DFT results

crystal & symmetry & case & method & remark & result \\
\hline
AgAlIn2 & Amm2 & - & r2SCAN+SOC & - & electronic density of states near the Fermi level (within about 0.2 eV) 0.357 states/eV per atom; mean magnitude of the group velocity on the Fermi surface 11.12 10⁵ m/s \\
RuCu & Pmma & - & AM05 & doubtful & electronic density of states near the Fermi level (within about 0.2 eV) 0.948 states/eV per atom; mean magnitude of the group velocity on the Fermi surface 2.973 10⁵ m/s \\
La2AsS & P4/mmm & - & r2SCAN & - & electronic density of states near the Fermi level (within about 0.2 eV) 0.386 states/eV per atom; mean magnitude of the group velocity on the Fermi surface 6.625 10⁵ m/s \\
Mn2VAl3 & P4/mmm & - & PBEsol+SOC & - & electronic density of states near the Fermi level (within about 0.2 eV) 0.598 states/eV per atom; largest single-site spin moment (m_max) 2.361 μB; maximum on-site orbital magnetic moment (absolute value) 0.025 μB \\
Mo3SSe3Te2 & P3m1 & lattice fixed to that of Zr3SSe3Te2 & rVV10 & - & electronic density of states near the Fermi level (within about 0.2 eV) 0.684 states/eV per atom; spin polarisation of the electronic states near the Fermi level 30.35 %; largest single-site spin moment (m_max) 1.746 μB \\
HfAl2 & P6/mmm & lattice fixed to that of YAl2 & HSE06 & - & electronic density of states near the Fermi level (within about 0.2 eV) 0.348 states/eV per atom; mean magnitude of the group velocity on the Fermi surface 7.968 10⁵ m/s \\
V2PtSi2 & Immm & lattice fixed to that of V2NiSi2 & r2SCAN+rVV10 & - & electronic density of states near the Fermi level (within about 0.2 eV) 0.474 states/eV per atom \\
TiNb2Mo3 & Cmm2 & biaxial ε_∥ = +3.6%, (100) plane & vdW-DF2 & - & electronic density of states near the Fermi level (within about 0.2 eV) 1.182 states/eV per atom; elastic strain energy 34.88 meV per atom; ⟨σ_∥⟩ (tension positive) 8.548 GPa \\